| Crystal | Symmetry | Case | Functional | Result |
|---|---|---|---|---|
| tetragonal Zn$_2$Ru$_4$VNb | No. 123 | [110] axis strained uniaxially by -0.5% | r2SCAN | density of states within about 0.2 eV of the Fermi energy 0.571 states/eV per atom; strain energy per atom 0.329 meV atom⁻¹; applied uniaxial stress (σ > 0 for tension) -1.550 GPa |
| Ir8Ni | I4/mmm | +1.5% uniaxial strain along [100], other dimensions held | r2SCAN | density of states within about 0.2 eV of the Fermi energy 1.070 states/eV per atom; strain energy per atom 5.991 meV atom⁻¹; applied uniaxial stress (σ > 0 for tension) 8.884 GPa |
| trigonal Sn$_2$In$_3$Co$_4$Sb | No. 156 | - | PBEsol | density of states within about 0.2 eV of the Fermi energy 0.839 states/eV per atom |
| PdNiInSn | P4mm | -2.4% uniaxial strain along [001] | SCAN | density of states within about 0.2 eV of the Fermi energy 0.369 states/eV per atom; average electron speed at the Fermi level 6.703 10⁵ m/s |
| FeTi2Si2 | C2/m | -3% biaxial strain in the (001) plane, other dimensions held | r2SCAN | density of states within about 0.2 eV of the Fermi energy 0.464 states/eV per atom; strain energy per atom 36.87 meV atom⁻¹; mean in-plane stress (negative in compression) -14.82 GPa |
| trigonal ZrSn$_2$S$_4$Te$_2$ | No. 164 | under an applied pressure of 2 GPa | HSE06 | density of states within about 0.2 eV of the Fermi energy 0.183 states/eV per atom |
| rhombohedral Cu$_2$AgBa | No. 166 | - | r²SCAN+SOC | density of states within about 0.2 eV of the Fermi energy 0.409 states/eV per atom; average electron speed at the Fermi level 5.583 10⁵ m/s |
| monoclinic Mo$_2$CoSi$_2$ | No. 12 | - | PBEsol | density of states within about 0.2 eV of the Fermi energy 0.717 states/eV per atom |